Relaxed structures from a DFT study of these cases:
- N on As's site with added H near the interface of Al2O3 on As-terminated In0.5Ga0.5As(001)
- N on As's site near the interface of Al2O3 on As-terminated In0.5Ga0.5As(001)

They can include metastable forms and reference structures, such as a clean host or a free molecule. Learned potentials proposed many of the starting structures, and made any amorphous part.

A periodic cell (Al58As55Ga24H4In24NO81), relaxed in HSE06:
247
Lattice="11.849 0 0 0 11.7451 0 -0.5169 -0.4714 31.2563" pbc="T T T"
As 0.936 0.728 0.226
As 7.942 2.065 0.238
As 4.149 4.709 0.203
As 8.112 7.728 0.276
As 10.642 4.809 0.406
H 5.25 5.74 0.404
As 0.648 6.478 0.505
As 3.453 9.322 0.634
As 9.588 9.678 0.664
In 11.801 2.736 1.578
In 5.778 8.711 1.572
Ga 2.649 11.449 1.613
In 5.713 2.929 1.696
Ga 8.514 -0.009 1.762
Ga 2.618 5.701 1.904
Ga 8.998 5.913 1.874
In 11.681 8.588 1.902
As 4.106 1.288 3.033
As 10.082 1.367 3.13
As 7.375 4.392 3.142
As 4.177 7.177 3.197
As 7.24 10.158 3.226
As 1.407 4.104 3.309
As 1.385 10.115 3.32
As 10.13 7.262 3.532
Ga 8.687 2.803 4.615
Ga 2.836 2.709 4.698
In 5.697 5.705 4.721
Ga 2.796 8.618 4.705
In 5.65 11.647 4.668
In 11.578 11.597 4.697
In 11.711 5.624 4.802
Ga 8.639 8.729 4.792
As 7.315 1.328 6.125
As 1.405 1.28 6.157
As 4.151 4.19 6.2
As 10.026 4.206 6.197
As 1.434 7.162 6.206
As 7.267 7.214 6.198
As 4.125 10.133 6.174
As 10.03 10.156 6.237
Ga 8.658 5.726 7.635
In 5.757 2.758 7.674
In 11.676 2.759 7.653
Ga 2.765 5.677 7.659
In 11.646 8.631 7.659
In 5.711 8.695 7.697
Ga 2.75 11.569 7.654
Ga 8.658 11.616 7.665
As 4.139 1.289 9.128
As 10.056 1.309 9.116
As 7.31 4.273 9.134
As 4.12 7.16 9.109
As 10.025 7.172 9.131
As 1.391 10.106 9.129
As 1.38 4.252 9.163
As 7.321 10.144 9.185
Ga 2.792 2.774 10.594
Ga 8.716 2.805 10.563
In 5.688 5.726 10.618
In 11.556 5.678 10.643
Ga 2.746 8.6 10.578
In 11.645 11.58 10.591
In 5.736 -0.12 10.663
Ga 8.672 8.62 10.658
As 1.374 1.357 12.032
As 1.343 7.143 12.047
As 4.169 10.037 12.017
As 7.344 1.439 12.085
As 4.16 4.223 12.133
As 7.29 7.096 12.149
As 10.063 10.13 12.084
As 9.974 4.197 12.162
Ga 2.812 -0.156 13.34
Ga 8.749 -0.024 13.49
Ga 2.671 5.652 13.515
In 11.608 8.591 13.549
In -0.18 2.792 13.606
In 5.745 8.634 13.603
In 5.931 2.986 13.7
Ga 8.421 5.455 13.72
As 4.213 1.279 14.799
As 1.42 10.217 14.836
As 9.894 7.035 14.921
As 4.068 7.057 14.939
As 7.415 10.253 14.898
N 7.301 4.329 15.002
As 10.045 1.407 15.12
As 1.365 4.246 15.16
Ga 8.377 3.091 16.108
In 5.76 5.552 16.348
Ga 2.87 8.81 16.285
Ga 8.792 8.756 16.317
In 5.642 -0.225 16.389
Ga 2.799 2.531 16.385
In 11.514 5.783 16.543
In -0.112 -0.196 16.602
As 6.641 7.887 17.462
As 0.747 7.989 17.504
H 8.508 0.605 17.564
As 2.123 0.581 17.75
As 7.282 1.498 17.669
As 4.608 3.511 17.701
As 4.725 9.52 17.837
As 10.649 9.486 17.899
As 9.948 4.51 18.236
H 1.055 7.704 18.959
Al 3.042 3.974 19.399
O 9.592 -0.19 19.677
O 1.431 4.674 19.722
Al -0.164 3.775 19.831
O 6.905 5.908 19.829
O 0.001 1.983 19.931
Al 6.938 7.843 19.883
Al 1.574 1.074 20.047
Al 8.667 5.734 19.968
Al 7.467 1.778 20.123
O 6.957 9.621 20.142
O 4.521 0.347 20.291
O 8.785 7.511 20.39
Al 10.397 1.085 20.459
O 9.124 2.36 20.5
O 3.842 5.179 20.53
Al 8.344 10.69 20.454
O 2.776 2.507 20.582
Al 5.638 10.824 20.585
O 6.095 2.795 20.693
Al 4.503 1.955 20.753
O 7.13 0.187 20.855
Al 5.494 5.759 20.861
Al 2.149 5.848 21.017
O 5.47 7.526 21.067
O 1.14 -0.1 21.255
O 2.651 7.529 21.388
O 11.164 3.872 21.571
O 8.762 4.979 21.602
O 0.411 6.395 21.579
Al 9.842 8.275 21.648
O -0.3 8.899 21.825
O 9.147 9.915 21.832
Al 9.343 3.338 21.998
Al 4.161 8.328 21.99
O 4.759 10.045 21.995
O 10.503 0.768 22.241
Al 0.655 10.415 22.338
Al 6.188 3.333 22.443
O 6.25 5.134 22.392
Al 1.095 7.864 22.361
O 4.415 2.66 22.483
O 2.009 4.779 22.48
O 7.806 2.571 22.638
Al 0.206 4.995 22.609
Al 2.734 3.226 22.754
Al 7.935 5.906 22.912
O 9.277 7.19 22.971
O 1.937 9.412 23.005
Al 9.74 10.89 23.179
Al 11.432 1.863 23.297
O 1.259 2.443 23.287
Al 4.806 10.986 23.56
O 5.903 0.759 23.724
O 10.119 3.013 23.652
O 4.115 7.733 23.698
O 11.41 10.751 23.785
O 8.479 0.044 23.996
Al 7.478 1.502 24.004
O 3.553 0.52 24.105
O 1.249 7.312 24.062
O 7.093 7.057 24.224
O 6.123 3.159 24.298
O -0.387 5.179 24.3
Al 4.649 1.944 24.424
O 8.327 4.866 24.378
O 6.139 10.025 24.359
Al 2.588 8.581 24.535
O 9.051 9.456 24.488
O 3.236 3.306 24.605
Al 8.81 7.735 24.607
Al 5.396 7.188 24.771
O 3.774 9.975 24.829
Al 9.974 4.295 24.88
Al 7.722 10.464 24.938
O -0.012 1.401 24.97
Al 6.685 4.639 25.089
Al 1.535 2.387 25.194
O 5.115 5.484 25.251
Al 0.825 6.112 25.298
Al -0.123 -0.279 25.37
Al 3.031 -0.295 25.654
O 7.901 1.671 25.798
Al 3.604 4.618 25.801
O 2.476 5.901 25.925
O 9.582 7.005 25.944
O 1.36 10.745 25.915
Al 5.329 9.85 25.975
O 4.949 1.975 26.247
O 0.993 3.669 26.234
O 2.471 1.302 26.265
O 5.333 8.093 26.303
O 2.236 8.44 26.292
O 9.868 3.457 26.431
O 10.342 0.057 26.469
Al 9.528 1.672 26.591
O 7.125 10.249 26.576
O 6.819 4.103 26.739
Al 6.56 2.34 26.753
O 0.308 6.718 26.887
O 4.421 11.105 26.864
Al 10.599 7.554 27.236
O 11.155 9.255 27.259
Al 1.147 9.557 27.322
O 3.518 3.856 27.44
Al 3.505 2.036 27.522
Al 2.154 6.989 27.453
Al 1.112 3.651 27.968
Al 5.21 7.616 28.038
Al 10.644 10.833 27.975
O 3.837 6.524 28.233
Al 7.704 10.018 28.241
Al 9.696 3.71 28.288
Al 6.76 4.848 28.338
O 9.38 1.937 28.356
O 6.906 2.028 28.417
O 6.591 6.581 28.422
O 8.408 8.465 28.383
O 0.484 11.127 28.365
O 1.864 2.125 28.607
O 1.794 8.452 28.635
Al 4.76 11.216 28.628
O 11.358 4.098 28.672
O 8.468 4.914 28.746
O 1.686 5.283 28.697
O 9.061 11.119 28.697
O 10.352 6.752 28.822
O 4.714 9.154 28.775
O 4.463 1.335 28.881
Al 3.618 4.889 28.964
O 6.558 11.172 28.989
Al 8.445 6.859 29.096
Al 8.002 0.805 29.192
O 5.429 4.096 29.208
O 2.995 11.037 29.188
Al 1.568 0.454 29.346
Al -0.082 5.721 29.346
Al 3.071 9.273 29.578
Al 5.674 2.352 29.688
H 9.488 9.425 30.491

A periodic cell (Al58As55Ga24H4In24NO81, charge +1, net moment 1 μB), relaxed in HSE06:
247
Lattice="11.849 0 0 0 11.7451 0 -0.5169 -0.4714 31.2563" pbc="T T T"
As 0.931 0.738 0.235
As 7.935 2.063 0.22
As 4.14 4.7 0.187
As 8.144 7.706 0.285
As 10.643 4.826 0.399
H 5.219 5.754 0.381
As 0.645 6.495 0.463
As 3.98 9.908 0.642
As 9.583 9.685 0.651
In 11.793 2.764 1.578
In 5.739 2.97 1.675
In 5.96 8.61 1.714
Ga 8.523 0.008 1.752
Ga 2.612 11.658 1.758
Ga 2.585 5.672 1.86
Ga 9.028 5.918 1.9
In 11.665 8.592 1.885
As 4.155 1.381 3.101
As 10.084 1.391 3.12
As 7.389 4.418 3.139
As 4.121 7.212 3.132
As 1.401 4.122 3.318
As 1.405 10.112 3.285
As 7.305 10.201 3.289
As 10.151 7.286 3.547
Ga 8.7 2.828 4.628
Ga 2.851 2.776 4.74
In 5.715 5.763 4.686
Ga 2.81 8.661 4.721
In 11.601 11.63 4.679
In 5.67 11.671 4.708
In 11.725 5.651 4.822
Ga 8.69 8.765 4.837
As 7.336 1.363 6.138
As 1.423 1.307 6.152
As 10.039 4.229 6.203
As 4.177 4.265 6.197
As 1.456 7.194 6.207
As 7.278 7.249 6.193
As 4.139 10.157 6.186
As 10.081 10.197 6.253
Ga 8.664 5.749 7.641
Ga 8.685 -0.098 7.68
In 5.773 2.805 7.677
In 11.691 2.78 7.663
Ga 2.785 5.721 7.68
In 5.73 8.72 7.716
In 11.677 8.66 7.683
Ga 2.761 11.6 7.667
As 4.155 1.326 9.12
As 10.075 1.337 9.129
As 7.325 4.303 9.143
As 4.139 7.192 9.125
As 10.037 7.197 9.126
As 1.414 10.137 9.144
As 1.396 4.281 9.16
As 7.343 10.174 9.186
In 11.659 -0.141 10.608
Ga 2.807 2.803 10.601
Ga 8.729 2.832 10.577
In 11.567 5.702 10.648
In 5.702 5.751 10.636
Ga 2.765 8.63 10.597
In 5.752 -0.087 10.666
Ga 8.689 8.643 10.668
As 1.391 1.383 12.035
As 1.355 7.168 12.05
As 4.192 10.065 12.022
As 7.357 1.463 12.092
As 4.175 4.242 12.141
As 10.077 10.152 12.092
As 9.989 4.223 12.168
As 7.309 7.12 12.155
Ga 2.827 -0.133 13.345
Ga 8.762 -0.003 13.502
Ga 2.683 5.673 13.519
In -0.169 2.811 13.613
In 11.622 8.612 13.56
In 5.762 8.654 13.612
In 5.948 3.005 13.717
Ga 8.434 5.476 13.734
As 4.222 1.299 14.805
As 1.439 10.236 14.84
As 4.083 7.074 14.941
As 9.906 7.058 14.93
As 7.428 10.271 14.906
N 7.315 4.348 15.011
As 10.057 1.427 15.127
As 1.376 4.267 15.161
Ga 8.4 3.12 16.134
Ga 2.881 8.82 16.291
Ga 8.804 8.776 16.33
In 5.648 -0.21 16.391
Ga 2.804 2.552 16.386
In 5.769 5.565 16.359
In 11.524 5.795 16.548
In -0.099 -0.179 16.604
As 6.65 7.898 17.465
As 0.76 8 17.505
H 8.514 0.61 17.556
As 7.289 1.505 17.66
As 4.609 3.515 17.711
As 2.137 0.601 17.755
As 4.736 9.534 17.842
As 10.667 9.503 17.908
As 9.942 4.504 18.219
H 1.077 7.721 18.96
Al 3.027 3.962 19.401
O 9.565 -0.217 19.673
O 1.413 4.654 19.722
Al -0.178 3.747 19.82
O 6.887 5.892 19.826
O -0.013 1.954 19.93
Al 6.922 7.825 19.888
Al 8.65 5.717 19.958
Al 1.565 1.052 20.056
Al 7.453 1.76 20.112
O 6.935 9.597 20.155
O 4.486 0.331 20.291
Al 10.379 1.055 20.45
O 8.773 7.49 20.386
O 9.113 2.337 20.489
O 3.824 5.161 20.538
Al 8.317 10.671 20.458
O 2.759 2.504 20.628
Al 5.605 10.8 20.566
O 6.083 2.78 20.686
O 7.099 0.17 20.839
Al 4.496 1.937 20.751
Al 5.478 5.739 20.862
Al 2.128 5.83 21.021
O 5.451 7.503 21.073
O 1.134 -0.126 21.258
O 2.63 7.509 21.399
O 11.147 3.85 21.558
O 8.748 4.956 21.589
O 0.392 6.375 21.588
Al 9.828 8.254 21.644
O -0.316 8.878 21.834
O 9.129 9.892 21.831
Al 9.331 3.315 21.983
Al 4.141 8.305 21.993
O 4.732 10.024 21.988
O 10.488 0.734 22.232
Al 0.645 10.39 22.339
Al 6.179 3.312 22.437
O 6.239 5.112 22.393
Al 1.075 7.839 22.379
O 4.414 2.63 22.487
O 1.988 4.749 22.477
O 7.793 2.546 22.628
Al 0.188 4.966 22.601
Al 2.711 3.181 22.689
Al 7.926 5.882 22.899
O 9.259 7.168 22.967
O 1.916 9.386 23.024
Al 9.73 10.867 23.172
Al 11.418 1.829 23.286
O 1.244 2.406 23.269
O 10.107 2.982 23.636
Al 4.788 10.961 23.552
O 5.889 0.73 23.727
O 4.095 7.712 23.704
O 11.4 10.734 23.787
O 8.466 0.016 23.988
Al 7.466 1.474 23.991
O 3.536 0.491 24.1
O 1.23 7.287 24.086
O 7.079 7.02 24.231
O 6.116 3.135 24.297
O -0.403 5.151 24.295
Al 4.63 1.924 24.403
O 8.321 4.84 24.364
O 6.119 9.992 24.351
O 9.036 9.429 24.491
O 3.216 3.277 24.587
Al 8.793 7.71 24.602
Al 2.569 8.553 24.55
Al 5.381 7.165 24.765
O 3.755 9.949 24.838
Al 9.96 4.263 24.859
Al 7.703 10.439 24.925
O -0.029 1.388 24.97
Al 6.674 4.629 25.068
Al 1.53 2.375 25.168
O 5.098 5.46 25.243
Al 0.815 6.061 25.303
Al -0.13 -0.294 25.365
Al 3.013 -0.316 25.649
O 7.896 1.648 25.785
Al 3.589 4.59 25.775
O 2.473 5.883 25.93
O 9.562 6.986 25.946
O 1.343 10.723 25.934
Al 5.311 9.828 25.966
O 4.932 1.952 26.236
O 0.989 3.665 26.211
O 2.45 1.283 26.256
O 5.322 8.07 26.301
O 2.223 8.42 26.326
O 9.862 3.433 26.415
O 10.335 0.031 26.467
Al 9.523 1.648 26.57
O 7.104 10.237 26.568
Al 6.549 2.325 26.718
O 6.812 4.087 26.72
O 0.297 6.677 26.902
O 4.404 11.083 26.865
Al 10.592 7.53 27.22
O 11.146 9.226 27.27
Al 1.13 9.535 27.337
O 3.504 3.834 27.425
Al 3.496 2.016 27.498
Al 2.148 6.952 27.456
Al 1.105 3.633 27.946
Al 5.21 7.586 28.026
Al 10.624 10.809 27.968
O 3.831 6.505 28.245
Al 7.678 10.009 28.233
O 9.369 1.918 28.341
Al 9.687 3.691 28.258
Al 6.753 4.814 28.323
O 6.89 2.013 28.39
O 6.587 6.549 28.42
O 8.365 8.455 28.399
O 0.458 11.1 28.39
O 1.847 2.107 28.595
Al 4.751 11.217 28.616
O 11.347 4.083 28.652
O 8.46 4.888 28.739
O 1.682 5.263 28.684
O 1.776 8.418 28.681
O 9.043 11.102 28.692
O 10.324 6.738 28.808
O 4.703 9.116 28.778
O 4.441 1.32 28.875
Al 3.614 4.86 28.944
O 6.538 11.165 28.986
Al 8.424 6.834 29.061
Al 7.995 0.799 29.164
O 5.416 4.074 29.197
O 2.975 11.014 29.173
Al 1.551 0.446 29.334
Al -0.093 5.713 29.297
Al 3.07 9.256 29.538
Al 5.665 2.331 29.662
H 9.464 9.418 30.472

A periodic cell (Al58As55Ga24H5In24NO81, charge -1), relaxed in r2SCAN:
248
Lattice="11.849 0 0 0 11.7451 0 -0.5169 -0.4714 31.2563" pbc="T T T"
As 0.889 0.684 0.201
As 4.117 4.672 0.221
As 8.082 7.712 0.239
As 7.955 2.044 0.261
As 10.586 4.75 0.402
H 5.223 5.684 0.476
As 0.608 6.427 0.523
As 3.405 9.284 0.629
As 9.564 9.661 0.646
In 11.747 2.678 1.574
In 5.726 8.67 1.569
Ga 2.583 11.397 1.609
In 5.678 2.866 1.691
Ga 8.943 5.872 1.847
Ga 8.481 11.697 1.754
Ga 2.57 5.643 1.914
In 11.631 8.538 1.906
As 4.045 1.233 3.01
As 10.035 1.311 3.128
As 7.325 4.35 3.124
As 4.121 7.124 3.192
As 7.201 10.114 3.208
As 1.36 4.041 3.301
As 1.331 10.066 3.316
As 10.061 7.209 3.517
Ga 8.626 2.749 4.588
In 5.589 11.59 4.646
Ga 2.78 2.645 4.685
In 5.634 5.639 4.708
Ga 2.738 8.562 4.689
In 11.517 11.535 4.697
In 11.645 5.56 4.781
Ga 8.574 8.669 4.778
As 1.351 1.219 6.134
As 7.257 1.275 6.09
As 4.059 10.074 6.142
As 4.083 4.125 6.178
As 9.954 4.137 6.161
As 1.373 7.104 6.17
As 7.204 7.152 6.171
As 9.96 10.09 6.216
In 11.599 2.688 7.622
Ga 2.689 5.614 7.625
Ga 8.583 5.646 7.597
In 11.578 8.56 7.636
Ga 2.684 11.499 7.624
Ga 8.589 11.555 7.632
In 5.689 2.688 7.652
In 5.633 8.625 7.666
As 4.057 1.221 9.082
As 9.983 1.236 9.081
As 1.295 4.192 9.108
As 7.24 4.207 9.101
As 4.032 7.096 9.066
As 9.953 7.074 9.07
As 1.328 10.039 9.089
As 7.249 10.08 9.124
Ga 2.693 2.708 10.53
Ga 8.638 2.726 10.529
In 11.474 5.595 10.622
In 5.595 5.657 10.578
Ga 2.663 8.528 10.551
Ga 8.592 8.525 10.562
In 11.584 11.51 10.564
In 5.658 11.551 10.613
As 1.311 1.299 11.99
As 7.268 1.342 12.019
As 4.024 4.16 12.049
As 1.264 7.068 12.013
As 4.082 9.975 11.965
As 10 9.98 11.967
As 9.888 4.117 12.121
As 7.194 7.069 12.065
Ga 2.744 11.529 13.309
Ga 8.69 11.543 13.342
Ga 2.57 5.572 13.498
In 11.518 8.5 13.532
In 11.57 2.688 13.593
In 5.787 2.908 13.577
Ga 8.292 5.411 13.609
In 5.646 8.577 13.569
As 4.152 1.202 14.772
N 7.088 4.274 14.759
As 1.354 10.146 14.778
As 7.345 10.176 14.83
As 9.923 1.175 14.928
As 9.792 6.94 14.88
As 3.964 7.011 14.903
As 1.269 4.164 15.14
Ga 8.38 3.096 15.762
H 9.572 4.08 15.946
In 5.708 5.497 16.219
Ga 8.708 8.675 16.26
Ga 2.813 8.798 16.276
In 5.689 -0.209 16.387
Ga 2.747 2.467 16.364
In -0.215 11.486 16.508
In 11.398 5.699 16.555
H 8.578 0.687 17.515
As 6.604 7.826 17.469
As 0.686 7.945 17.463
As 7.367 1.604 17.568
As 4.576 3.513 17.62
As 2.022 0.517 17.69
As 10.555 9.435 17.829
As 4.701 9.514 17.808
As 10.072 4.601 18.512
H 0.968 7.667 18.927
Al 3.129 4.035 19.382
O 9.711 -0.096 19.717
O 1.55 4.759 19.795
O 0.082 2.115 19.919
O 7.04 5.957 19.901
Al 7.014 7.884 19.897
Al 1.61 1.128 19.984
Al 7.497 1.875 20.04
Al -0.047 3.917 19.968
Al 8.818 5.835 20.093
O 7.028 9.677 20.114
O 4.579 0.377 20.298
Al 10.444 1.277 20.386
O 2.848 2.516 20.421
Al 8.425 10.753 20.403
O 9.124 2.48 20.526
O 3.948 5.217 20.542
O 8.826 7.626 20.502
Al 5.718 10.877 20.582
O 6.123 2.839 20.705
O 7.208 0.263 20.789
Al 4.526 1.989 20.754
Al 5.595 5.795 20.877
Al 2.262 5.903 21.051
O 5.55 7.567 21.091
O 1.158 -0.021 21.229
O 2.718 7.595 21.399
O 0.482 6.425 21.613
O 8.866 5.04 21.72
O 11.337 3.793 21.783
Al 9.864 8.388 21.77
O -0.252 8.95 21.825
O 9.196 10.062 21.879
Al 4.241 8.372 21.996
O 4.84 10.089 22.001
Al 9.352 3.372 22.098
O 10.536 1.059 22.215
Al 0.715 10.475 22.307
O 6.299 5.16 22.426
Al 1.144 7.923 22.356
O 4.429 2.708 22.486
Al 6.218 3.355 22.468
O 2.135 4.896 22.567
O 7.832 2.588 22.696
Al 0.313 5.08 22.701
Al 2.848 3.37 22.937
Al 7.956 5.962 22.964
O 1.986 9.484 23.004
Al 9.85 11.292 22.959
O 9.31 7.258 23.064
Al -0.352 2.176 23.267
O 1.378 2.554 23.376
Al 4.872 11.024 23.569
O 5.957 0.795 23.74
O 4.157 7.777 23.711
O 11.404 10.865 23.683
O 10.096 3.156 23.789
O 8.556 0.037 24.012
Al 7.539 1.504 24.047
O 3.604 0.564 24.134
O 1.293 7.391 24.074
O 6.123 3.201 24.33
O 7.108 7.095 24.277
O 8.309 4.929 24.438
O -0.3 5.247 24.37
O 6.209 10.057 24.368
Al 4.709 1.965 24.483
Al 2.637 8.648 24.532
O 3.337 3.356 24.707
Al 8.838 7.661 24.744
Al 5.422 7.242 24.81
O 3.832 10.021 24.831
O -0.011 1.483 24.923
O 9.102 9.33 24.87
Al 9.981 4.501 25.01
Al 7.821 10.428 24.968
Al 6.688 4.667 25.134
Al -0.121 -0.21 25.288
Al 1.548 2.404 25.261
O 5.142 5.544 25.32
Al 0.875 6.217 25.331
Al 3.052 -0.272 25.661
O 7.958 1.707 25.821
O 1.353 10.77 25.846
Al 3.656 4.672 25.888
O 2.506 5.937 25.966
O 9.686 6.74 25.965
Al 5.383 9.915 25.988
O 2.497 1.312 26.308
O 5.004 1.954 26.299
O 1.03 3.667 26.316
O 5.36 8.157 26.337
O 2.288 8.484 26.297
O 10.397 0.112 26.459
O 9.894 3.542 26.507
Al 9.602 1.744 26.592
O 7.121 10.359 26.602
Al 6.614 2.343 26.793
O 6.825 4.11 26.781
O 0.358 6.77 26.937
O 4.414 11.112 26.906
O 11.173 9.254 27.249
Al 10.607 7.548 27.255
Al 1.162 9.585 27.294
O 3.577 3.87 27.499
Al 2.195 7.036 27.486
Al 3.55 2.042 27.563
Al 10.682 10.852 27.937
Al 1.138 3.656 28.041
Al 5.236 7.654 28.062
Al 7.75 10.028 28.225
O 3.869 6.548 28.262
O 8.467 8.451 28.284
O 0.534 11.136 28.331
O 9.432 1.947 28.379
Al 9.727 3.731 28.355
Al 6.78 4.869 28.371
O 6.615 6.606 28.419
O 6.955 2.037 28.458
O 1.813 8.489 28.637
O 1.905 2.132 28.661
O -0.457 4.115 28.742
O 1.724 5.304 28.74
O 9.11 11.116 28.692
Al 4.798 11.22 28.669
O 8.488 4.942 28.78
O 4.734 9.177 28.826
O 4.511 1.345 28.92
O 10.383 6.768 28.855
Al 3.648 4.913 29.016
O 6.604 11.161 29.029
Al 8.471 6.871 29.093
Al 8.057 0.803 29.21
O 3.027 11.064 29.245
O 5.47 4.119 29.271
Al 1.586 0.454 29.363
Al -0.037 5.753 29.366
Al 3.079 9.297 29.602
Al 5.718 2.366 29.726
H 9.485 9.411 30.479

A periodic cell (Al58As55Ga24H5In24NO81, charge -1), relaxed in r2SCAN:
248
Lattice="11.849 0 0 0 11.7451 0 -0.5169 -0.4714 31.2563" pbc="T T T"
As 0.955 0.711 0.223
As 7.958 2.057 0.246
As 4.136 4.668 0.188
As 8.124 7.701 0.257
As 10.636 4.756 0.385
H 5.241 5.686 0.42
As 0.652 6.435 0.486
As 3.48 9.31 0.623
As 9.611 9.658 0.648
In 11.8 2.7 1.582
In 5.794 8.669 1.567
Ga 2.654 11.412 1.613
In 5.724 2.885 1.684
Ga 8.527 11.701 1.749
Ga 2.617 5.65 1.896
Ga 9.006 5.869 1.851
In 11.691 8.538 1.895
As 4.117 1.24 3.019
As 10.09 1.317 3.123
As 7.392 4.347 3.123
As 4.185 7.123 3.181
As 7.265 10.112 3.218
As 1.424 4.053 3.306
As 1.398 10.064 3.308
As 10.135 7.205 3.516
Ga 8.695 2.749 4.6
Ga 2.855 2.652 4.685
In 5.714 5.644 4.7
Ga 2.811 8.565 4.685
In 11.589 11.54 4.687
In 5.664 11.594 4.656
In 11.72 5.57 4.795
Ga 8.652 8.665 4.78
As 1.436 1.211 6.133
As 7.34 1.264 6.106
As 4.184 4.117 6.176
As 10.038 4.135 6.177
As 1.463 7.103 6.181
As 7.294 7.136 6.176
As 4.138 10.069 6.15
As 10.05 10.082 6.213
In 11.697 2.683 7.626
Ga 2.804 5.611 7.62
Ga 8.681 5.647 7.623
In 11.674 8.565 7.648
Ga 2.769 11.496 7.641
Ga 8.68 11.533 7.635
In 5.78 2.68 7.669
In 5.718 8.606 7.661
As 4.163 1.196 9.11
As 10.088 1.209 9.07
As 1.442 4.168 9.093
As 7.339 4.196 9.119
As 4.122 7.096 9.088
As 10.066 7.081 9.101
As 1.427 10.028 9.122
As 7.355 10.03 9.12
Ga 8.753 2.695 10.517
Ga 2.818 2.7 10.564
In 11.666 5.606 10.582
In 5.701 5.664 10.591
Ga 2.767 8.524 10.602
Ga 8.691 8.515 10.615
In 5.752 11.465 10.607
In 11.67 11.498 10.583
As 1.429 1.266 12.002
As 7.367 1.27 11.962
As 10.106 4.089 12.019
As 4.201 9.93 12.047
As 10.092 10.002 12.035
As 4.141 4.175 12.088
As 7.325 7.013 12.107
As 1.385 7.063 12.081
Ga 8.769 -0.158 13.405
Ga 2.844 11.513 13.358
In 5.939 2.858 13.508
Ga 8.515 5.271 13.525
In -0.127 2.705 13.571
Ga 2.708 5.582 13.592
In 11.59 8.475 13.584
In 5.775 8.495 13.651
N 7.514 3.957 14.485
As 4.202 1.273 14.783
As 1.426 10.139 14.827
As 9.823 6.92 14.898
As 7.416 10.195 14.875
As 10.111 1.23 15.016
As 4.112 6.955 15.078
As 1.348 4.176 15.19
Ga 8.344 2.866 15.734
Ga 8.731 8.672 16.329
Ga 2.879 8.796 16.331
In 5.686 -0.187 16.357
Ga 2.755 2.446 16.435
In 11.452 5.718 16.569
In -0.122 11.443 16.611
H 7.318 5.056 16.84
In 5.689 5.665 16.833
H 8.539 0.614 17.549
As 0.743 7.924 17.511
As 7.348 1.55 17.591
As 6.502 8.083 17.594
As 2.066 0.531 17.802
As 4.483 3.45 17.849
As 10.608 9.395 17.903
As 4.652 9.72 17.91
As 9.944 4.52 18.338
H 1.024 7.628 18.971
Al 2.966 4.045 19.47
O 9.603 -0.155 19.697
O 1.39 4.767 19.791
Al -0.192 3.851 19.888
O 6.898 5.978 19.864
O 0.003 2.047 19.969
Al 8.671 5.797 19.986
Al 6.922 7.926 19.953
Al 1.567 1.129 20.09
Al 7.482 1.878 20.061
O 6.929 9.695 20.244
O 4.479 0.468 20.312
O 8.761 7.581 20.436
Al 10.399 1.136 20.467
O 9.13 2.41 20.52
Al 8.32 10.769 20.48
Al 4.516 2.114 20.632
O 3.82 5.245 20.576
Al 5.586 10.917 20.554
O 2.703 2.589 20.694
O 6.144 2.915 20.663
O 7.105 0.295 20.786
Al 5.483 5.82 20.896
Al 2.127 5.926 21.069
O 5.449 7.585 21.116
O 1.139 -0.044 21.295
O 2.62 7.605 21.421
O 11.166 3.89 21.649
O 8.763 5.035 21.629
O 0.38 6.457 21.638
Al 9.833 8.346 21.674
O -0.309 8.971 21.852
O 9.133 9.989 21.86
Al 9.332 3.388 22.025
Al 4.137 8.403 22.008
O 4.715 10.126 21.986
O 10.495 0.826 22.26
O 4.443 2.743 22.445
Al 6.192 3.393 22.434
O 6.249 5.199 22.427
Al 1.066 7.925 22.409
Al 0.656 10.474 22.372
O 2 4.832 22.521
O 7.801 2.626 22.656
Al 2.722 3.24 22.659
Al 0.199 5.047 22.653
Al 7.938 5.974 22.927
O 9.299 7.246 23.001
O 1.927 9.468 23.049
Al 9.751 10.982 23.179
Al 11.422 1.939 23.309
O 1.26 2.484 23.293
Al 4.798 11.053 23.548
O 5.898 0.81 23.73
O 10.086 3.052 23.702
O 4.103 7.788 23.715
O 11.41 10.813 23.808
O 8.473 0.101 24.002
Al 7.471 1.559 24.016
O 3.538 0.582 24.1
O 1.232 7.366 24.111
O 7.1 7.139 24.229
O 6.122 3.204 24.307
O -0.399 5.225 24.339
O 6.138 10.075 24.346
Al 4.643 2.009 24.408
O 8.318 4.93 24.402
O 9.069 9.509 24.527
O 3.244 3.346 24.597
Al 8.821 7.792 24.631
Al 2.59 8.633 24.562
Al 5.402 7.244 24.769
O 3.776 10.035 24.835
Al 9.956 4.353 24.91
Al 7.723 10.511 24.933
O -0.019 1.472 24.995
Al 6.68 4.68 25.096
Al 1.552 2.451 25.179
O 5.122 5.54 25.258
Al 0.831 6.131 25.33
Al -0.117 -0.212 25.382
Al 3.028 -0.237 25.653
O 7.906 1.717 25.815
Al 3.611 4.662 25.786
O 2.495 5.956 25.94
O 1.363 10.792 25.922
O 9.586 7.032 25.966
Al 5.327 9.908 25.966
O 4.953 2.008 26.249
O 1.011 3.74 26.227
O 2.463 1.355 26.273
O 5.334 8.15 26.304
O 2.26 8.495 26.325
O 10.341 0.098 26.48
O 9.868 3.511 26.459
Al 9.541 1.721 26.592
O 7.12 10.306 26.575
O 6.817 4.139 26.746
Al 6.561 2.375 26.765
O 0.319 6.751 26.925
O 4.417 11.157 26.872
Al 10.606 7.599 27.248
O 11.165 9.295 27.272
Al 1.158 9.609 27.337
O 3.534 3.899 27.436
Al 3.52 2.078 27.517
Al 2.175 7.035 27.471
Al 1.126 3.694 27.966
Al 5.227 7.666 28.034
Al 10.648 10.875 27.983
O 3.856 6.573 28.25
Al 7.707 10.061 28.236
Al 9.709 3.746 28.314
Al 6.77 4.888 28.338
O 9.394 1.969 28.37
O 6.912 2.076 28.435
O 6.607 6.624 28.405
O 8.413 8.505 28.376
O 0.492 11.178 28.366
O 1.869 2.17 28.616
Al 4.766 11.258 28.634
O -0.474 4.147 28.669
O 1.712 5.328 28.696
O 1.79 8.491 28.66
O 9.067 11.151 28.71
O 8.478 4.954 28.754
O 10.358 6.799 28.838
O 4.726 9.201 28.78
O 4.469 1.38 28.888
Al 3.637 4.929 28.963
O 6.563 11.216 28.991
Al 8.452 6.894 29.087
Al 8.013 0.843 29.197
O 5.439 4.146 29.217
O 3.001 11.074 29.2
Al -0.054 5.776 29.318
Al 1.578 0.497 29.351
Al 3.084 9.308 29.586
Al 5.674 2.398 29.705
H 9.521 9.396 30.476
